First-principles data

Sc5Se4S (No. 87), point defect Sc_Se⁰, 30-atom host supercell, chemical potentials taken from the elemental phases by PET-MAD-S 1.6 (machine-learned potential) => defect formation energy 6.17 eV
B1 YP, point defect Y_i⁰, 32-atom simulation cell, Y-rich chemical potentials by PET-MAD-S 1.6 (machine-learned potential) => defect formation energy 4.11 eV
Ca2NiZn7 (P-4m2), neutral Zn vacancy (site 1 of 5), 30-atom cell, from the pure elements by SevenNet-l3i5 (machine-learned potential) => defect formation energy 0.25 eV
Sn3Si5C2Ge6 (No. 1), point defect H_i⁰, 32-atom host supercell, chemical potentials taken from the elemental phases by GGA-PBEsol => defect formation energy -1.00 eV
LuB2C (No. 55), point defect C_B⁰ (next to 2 B and 1 C), 32-atom host supercell, chemical potentials taken from the elemental phases by MS0 (remark: doubtful: it includes the strain energy of another functional's geometry) => defect formation energy 1.50 eV
Ta3W2Mo3P8 (No. 6), point defect V_P⁰ (site 8 of 8), 32-atom host supercell, chemical potentials taken from the elemental phases by r2SCAN+SOC (remark: doubtful: it includes the strain energy of another functional's geometry) => defect formation energy 3.55 eV
CaB2NbO6 (No. 148), point defect V_Nb⁰, 40-atom host supercell, chemical potentials taken from the elemental phases by r2SCAN-L (remark: doubtful: it includes the strain energy of another functional's geometry) => defect formation energy 5.10 eV
YPdAl5 (No. 123), point defect Pd_Al⁰ (12-fold site), 28-atom host supercell, chemical potentials taken from the elemental phases by GGA-PBEsol => defect formation energy -1.39 eV
ScZn3GaO6 (R3m), neutral Zn vacancy (site 3 of 3), 33-atom cell, from the pure elements by GGA-PBEsol => defect formation energy 5.71 eV
Sc3CoAl5 (No. 38), point defect Sc_Al⁰ (6-fold site), 36-atom host supercell, chemical potentials taken from the elemental phases by GGA-PBEsol => defect formation energy 0.91 eV
Ti3Nb2CN4 (I4mm), neutral N vacancy (site 2 of 4), 50-atom cell, from the pure elements by r2SCAN meta-GGA => defect formation energy 2.99 eV
Hf4Nb2C3N3 (No. 10), point defect C_i⁰, 24-atom host supercell, chemical potentials taken from the elemental phases by DFT-LDA (remark: doubtful: it includes the strain energy of another functional's geometry) => defect formation energy 4.77 eV
Mg4Rh3Ni (No. 166), point defect Rh_Ni⁰, 32-atom host supercell, chemical potentials taken from the elemental phases by r2SCAN meta-GGA => defect formation energy -0.54 eV
Pb2HgS2I2 (No. 12), point defect V_Pb⁰, 35-atom host supercell, chemical potentials taken from the elemental phases by r2SCAN meta-GGA (remark: doubtful: it includes the strain energy of another functional's geometry) => defect formation energy 3.76 eV
LaCoGa6 (No. 123), point defect Ga_La⁰, 32-atom host supercell, chemical potentials taken from the elemental phases by N12 (remark: doubtful: it includes the strain energy of another functional's geometry) => defect formation energy 4.00 eV
HfSn2Se6 (No. 164), point defect V_Se⁰ (site 3 of 3), 36-atom host supercell, chemical potentials taken from the elemental phases by GGA-PBEsol (remark: doubtful: it includes the strain energy of another functional's geometry) => defect formation energy 1.12 eV